PBE predicts that NbVO4 [Cmmm] has an electronic density of states at the Fermi level N(E_F) of 0.513 states/eV per atom, a spin polarization near the Fermi level of 82.11 % and a maximum atom-resolved spin moment of 1.599 Bohr magnetons.